Ti<sub>3</sub>CS (No. 63) by r2SCAN meta-GGA → interband ε2 (0.5 eV) 59, interband ε2 (0.75 eV) 59, interband ε2 (1 eV) 50, interband ε2 (1.25 eV) 37, interband ε2 (1.5 eV) 27, interband ε2 (2 eV) 20
CuTaNbS4 (P3m1) by r2SCAN+rVV10 → interband ε2 (0.5 eV) 3.9, interband ε2 (0.75 eV) 0.56, interband ε2 (1 eV) 6.2, interband ε2 (1.25 eV) 2.5, interband ε2 (1.5 eV) 0.73, interband ε2 (2 eV) 7.2
NbZn (P4/mmm) by r2SCAN meta-GGA → interband ε2 (0.5 eV) 33, interband ε2 (0.75 eV) 25, interband ε2 (1 eV) 23, interband ε2 (1.25 eV) 21, interband ε2 (1.5 eV) 19, interband ε2 (2 eV) 18
SnPd<sub>3</sub>Sc (No. 63) by r2SCAN meta-GGA → interband ε2 (0.5 eV) 41, interband ε2 (0.75 eV) 22, interband ε2 (1 eV) 25, interband ε2 (1.25 eV) 19, interband ε2 (1.5 eV) 13, interband ε2 (2 eV) 14
AgRh<sub>4</sub>Sr<sub>2</sub>Sb<sub>3</sub> (No. 115) by r2SCAN meta-GGA → interband ε2 (0.5 eV) 58, interband ε2 (0.75 eV) 34, interband ε2 (1 eV) 33, interband ε2 (1.25 eV) 25, interband ε2 (1.5 eV) 16, interband ε2 (2 eV) 14
Zn<sub>2</sub>Rh<sub>4</sub>ZrHf (No. 123) by r2SCAN meta-GGA → interband ε2 (0.5 eV) 54, interband ε2 (0.75 eV) 55, interband ε2 (1 eV) 47, interband ε2 (1.25 eV) 39, interband ε2 (1.5 eV) 32, interband ε2 (2 eV) 13
Pt<sub>2</sub>Pd<sub>3</sub>Ca<sub>8</sub> (No. 65) by r2SCAN meta-GGA → interband ε2 (0.5 eV) 29, interband ε2 (0.75 eV) 34, interband ε2 (1 eV) 35, interband ε2 (1.25 eV) 35, interband ε2 (1.5 eV) 27, interband ε2 (2 eV) 12
GaInAg (No. 216) by r2SCAN meta-GGA → interband ε2 (0.5 eV) 27, interband ε2 (0.75 eV) 29, interband ε2 (1 eV) 21, interband ε2 (1.25 eV) 21, interband ε2 (1.5 eV) 34, interband ε2 (2 eV) 25
Zr5In2Si2 (Cmce) by r2SCAN meta-GGA → interband ε2 (3 eV) 15, interband ε2 (5 eV) 9.7
InAuNb<sub>2</sub> (No. 139) by r2SCAN meta-GGA → interband ε2 (3 eV) 16, interband ε2 (5 eV) 9.4
Zn<sub>2</sub>Y<sub>3</sub> (No. 127) by r2SCAN meta-GGA → interband ε2 (0.5 eV) 117, interband ε2 (0.75 eV) 54, interband ε2 (1 eV) 41, interband ε2 (1.25 eV) 26, interband ε2 (1.5 eV) 18, interband ε2 (2 eV) 9.5
Zn<sub>3</sub>AuPt<sub>2</sub> (No. 123) by r2SCAN meta-GGA → interband ε2 (0.5 eV) 80, interband ε2 (0.75 eV) 41, interband ε2 (1 eV) 27, interband ε2 (1.25 eV) 21, interband ε2 (1.5 eV) 15, interband ε2 (2 eV) 8.8
Sc3Zn2 (P4/mmm) by r2SCAN meta-GGA → interband ε2 (0.5 eV) 36, interband ε2 (0.75 eV) 23, interband ε2 (1 eV) 18, interband ε2 (1.25 eV) 19, interband ε2 (1.5 eV) 18, interband ε2 (2 eV) 15
LaSbOTe<sub>2</sub> (No. 129) by r2SCAN+rVV10 → interband ε2 (0.5 eV) 43, interband ε2 (0.75 eV) 120, interband ε2 (1 eV) 29, interband ε2 (1.25 eV) 17, interband ε2 (1.5 eV) 8.8, interband ε2 (2 eV) 7.2
Mo<sub>3</sub>Ta<sub>3</sub>N<sub>4</sub> (No. 99) by r2SCAN meta-GGA → interband ε2 (3 eV) 14, interband ε2 (5 eV) 13
Zn<sub>16</sub>MgCa<sub>2</sub> (No. 160) by r2SCAN meta-GGA → interband ε2 (0.5 eV) 159, interband ε2 (0.75 eV) 73, interband ε2 (1 eV) 37, interband ε2 (1.25 eV) 27, interband ε2 (1.5 eV) 31, interband ε2 (2 eV) 30
ZrIr5P (P4/mmm) by r2SCAN meta-GGA → interband ε2 (3 eV) 24, interband ε2 (5 eV) 13
InZr<sub>3</sub>N (No. 167) by r2SCAN meta-GGA → interband ε2 (3 eV) 18, interband ε2 (5 eV) 6.8
ScBC (No. 194) by r2SCAN meta-GGA → interband ε2 (0.5 eV) 37, interband ε2 (0.75 eV) 36, interband ε2 (1 eV) 31, interband ε2 (1.25 eV) 25, interband ε2 (1.5 eV) 22, interband ε2 (2 eV) 18
Al<sub>6</sub>Pt<sub>4</sub>La (No. 187) by r2SCAN meta-GGA → interband ε2 (3 eV) 11, interband ε2 (5 eV) 9.8
Ru<sub>7</sub>Mo (No. 187) by r2SCAN meta-GGA → interband ε2 (0.5 eV) 152, interband ε2 (0.75 eV) 71, interband ε2 (1 eV) 51, interband ε2 (1.25 eV) 46, interband ε2 (1.5 eV) 44, interband ε2 (2 eV) 50
V4Cr3Al (P4/mmm) by r2SCAN meta-GGA → interband ε2 (3 eV) 31, interband ε2 (5 eV) 8.1
Al<sub>3</sub>CuPt<sub>4</sub>Sr<sub>2</sub> (No. 115) by r2SCAN meta-GGA → interband ε2 (3 eV) 7.8, interband ε2 (5 eV) 4.3
ScZrNS (R3m) by r2SCAN meta-GGA → interband ε2 (0.5 eV) 49, interband ε2 (0.75 eV) 42, interband ε2 (1 eV) 28, interband ε2 (1.25 eV) 22, interband ε2 (1.5 eV) 18, interband ε2 (2 eV) 14